First-principles data

| crystal | space group | case | functional | remark | result |
|---|---|---|---|---|---|
| β-YPS | C2/m, No. 12 | B dopant on a Si site, on 1 of 6 sublattice sites | DFT (PBEsol) | - | net spin moment of the cell 1 μB; largest spin moment on one atom 0.381 μB |
| beta-magnesium molybdate | - | Mn dopant on a Mo site (site 2 of 2), on 1 of 4 sublattice sites | LDA+U | - | net spin moment of the cell 1 μB; largest spin moment on one atom 1.001 μB |
| TiTa₃O₆ | R3̄, No. 148 | neutral H interstitial defect, 40 atoms/cell | DFT-LDA | doubtful: the moment doesn't fit the electron count, so bands are partly filled on this k-mesh | net spin moment of the cell 0.572 μB; largest spin moment on one atom 0.115 μB |
| Ba₃Ti₂MnO₉ | P3̄m1, No. 164 | neutral Ti vacancy, 30 atoms/cell | DFT (PBEsol) | - | net spin moment of the cell 2 μB; largest spin moment on one atom 1.390 μB |
| ordered MoS₀.₅SeTe₀.₅ | P3m1, No. 156 | Cl dopant on a Se site (site 1 of 2), 25% Cl-doped | rev-vdW-DF2 | - | net spin moment of the cell 1 μB; largest spin moment on one atom 0.780 μB |
| orthorhombic perovskite calcium titanium trioxide | - | Bi dopant on a Ca site, 12.5% Bi-doped | r2SCAN meta-GGA | doubtful: the moment doesn't fit the electron count, so bands are partly filled on this k-mesh | net spin moment of the cell 0.569 μB; largest spin moment on one atom 0.070 μB |
| NbMoSeTe₃ | P3m1, No. 156 | Ta dopant on a Nb site, on 1 of 4 sublattice sites | HSE12 | - | net spin moment of the cell 1.994 μB; largest spin moment on one atom 0.524 μB |
| Y₃Sc₄N₇ | Imm2, No. 44 | Si dopant on a N site (site 3 of 7), on 1 of 14 sublattice sites | r2SCAN meta-GGA | doubtful | net spin moment of the cell 0.260 μB; largest spin moment on one atom 0.077 μB |
| SrSnO3 | Imma | P substituting for O (4-fold site), 16.7% P | revTPSS | - | net spin moment of the cell 1 μB; largest spin moment on one atom 0.346 μB |
| HfSHBr | - | Ta dopant on a Hf site in a sheet, on 1 of 9 sublattice sites | DFT (PBEsol) | - | net spin moment of the cell 1 μB; largest spin moment on one atom 0.470 μB |
| Ba2P7I | P21/m | S substituting for P (site 5 of 5), 1 in 28 | r2SCAN meta-GGA | - | net spin moment of the cell 1 μB; largest spin moment on one atom 0.188 μB |
| ordered AlP₀.₂₅As₀.₇₅ | Pm, No. 6 | neutral Al antisite on the P site, 32 atoms/cell | DFT (PBEsol) | - | net spin moment of the cell 1.995 μB; largest spin moment on one atom 0.152 μB |
| K₂MgC₂O₆ | R3̄m, No. 166 | Ag dopant on a Mg site, on 1 of 4 sublattice sites | r2SCAN meta-GGA | doubtful: the moment doesn't fit the electron count, so bands are partly filled on this k-mesh | net spin moment of the cell 0.778 μB; largest spin moment on one atom 0.360 μB |
| Sc₂IrCrO₈ | Cmmm, No. 65 | neutral Sc vacancy, 24 atoms/cell | HSE06 hybrid DFT | - | net spin moment of the cell 1 μB; largest spin moment on one atom 1.471 μB |
| Li3NbO4 | I-43m | Ge substituting for Nb, 1 in 4 | r2SCAN meta-GGA | - | net spin moment of the cell 1 μB; largest spin moment on one atom 0.215 μB |
| TiMnIrSn | F4̄3m, No. 216 | neutral Ir antisite on the Mn site, 32 atoms/cell | DFT (PBEsol) | doubtful: the moment doesn't fit the electron count, so bands are partly filled on this k-mesh | net spin moment of the cell 1.205 μB; largest spin moment on one atom 1.433 μB |
| BaMgH₄ | Cmcm, No. 63 | Bi dopant on a Mg site, on 1 of 8 sublattice sites | DFT-LDA | doubtful: the moment doesn't fit the electron count, so bands are partly filled on this k-mesh | net spin moment of the cell 0.844 μB; largest spin moment on one atom 0.288 μB |
| ordered KLiSe₀.₅Te₀.₅ | P4mm, No. 99 | Bi dopant on a Te site, on 1 of 4 sublattice sites | DFT-LDA | doubtful | net spin moment of the cell 0.316 μB; largest spin moment on one atom 0.072 μB |
| Ca6ZrSe8 | Fm-3m | neutral Se vacancy (5-fold site), 30-atom cell | DFT-LDA | doubtful | net spin moment of the cell 0.000 μB |
| wurtzite beryllium monoxide | - | Sb dopant on a Be site, on 1 of 24 sublattice sites | DFT-LDA | - | net spin moment of the cell 1 μB; largest spin moment on one atom 0.266 μB |
| H₂MnAsO₅ | C2/c, No. 15 | neutral As antisite on the Mn site, 36 atoms/cell | r2SCAN meta-GGA | not the ground state | net spin moment of the cell 12 μB; largest spin moment on one atom 3.436 μB |
| α-PbO2 | Pbcn | Li substituting for Pb, 1 in 8 | DFT (PBEsol) | - | net spin moment of the cell 3.031 μB; largest spin moment on one atom 0.482 μB |
| KSrBrI₂ | Cmcm, No. 63 | S dopant on a Br site, 25% S-doped | TASK | - | net spin moment of the cell 1 μB; largest spin moment on one atom 0.474 μB |
| HfVBr₆ | P3̄1m, No. 162 | neutral Hf self-interstitial, 24 atoms/cell | r2SCAN meta-GGA | - | net spin moment of the cell 9.003 μB; largest spin moment on one atom 2.484 μB |
| Mg₂VI₆ | P1̄, No. 2 | Br dopant on an I site (next to 3 Mg), on 1 of 24 sublattice sites | DFT-LDA | - | net spin moment of the cell 12 μB; largest spin moment on one atom 2.789 μB |
| cassiterite (tin(IV) oxide) | - | Na dopant on a Sn site, 12.5% Na-doped | Hartree-Fock | - | net spin moment of the cell 3 μB; largest spin moment on one atom 0.578 μB |
| rhombohedral perovskite BiAlO₃ | - | Te dopant on an Al site, on 1 of 8 sublattice sites | r2SCAN+rVV10 | - | net spin moment of the cell 1 μB; largest spin moment on one atom 0.175 μB |
| Gd3BiO7 | Cmcm | neutral Gd vacancy (8-fold site), 44-atom cell | EV93 | - | net spin moment of the cell 74 μB; largest spin moment on one atom 6.753 μB |
| ordered Cs₀.₅K₀.₅CdSb | P3̄m1, No. 164 | neutral Sb vacancy, 24 atoms/cell | HLE17 | doubtful: the moment doesn't fit the electron count, so bands are partly filled on this k-mesh | net spin moment of the cell 0.829 μB; largest spin moment on one atom 0.036 μB |
| K₃NiO₂ | P4₁2₁2, No. 92 | neutral Ni self-interstitial, 24 atoms/cell | r2SCAN+rVV10 | - | net spin moment of the cell 4 μB; largest spin moment on one atom 0.841 μB |
| YIn₆GaN₈ | P4̄2m, No. 111 | Hg dopant on an In site (site 3 of 3), on 1 of 12 sublattice sites | r2SCAN+rVV10 | - | net spin moment of the cell 1 μB; largest spin moment on one atom 0.164 μB |
| UV₂O₆ | P3̄1m, No. 162 | Ga dopant on a vanadium site, on 1 of 6 sublattice sites | HISS | - | net spin moment of the cell 10 μB; largest spin moment on one atom 1.444 μB |